DFT results

Y3Ni intermetallic (Cmcm) by DFT (r2SCAN) -> largest atomic moment 0.13 μB, magnetisation 0.13 T, size of the spin polarisation at Fermi level 18 %, lead of parallel spins over the best other order 18 meV per magnetic atom